Within r2SCAN+U shifted to the HSE06 gap, CrZnMg30O32 (P4/mmm) is found to have a static index of refraction (electronic only) of 1.71, an electronic part of the relative permittivity (εel) of 2.91, a RI at 589 nm of 1.73, a long-wavelength Δn of 0.015, a Δn(589 nm) of 0.021 and an Abbe number Vd of 54.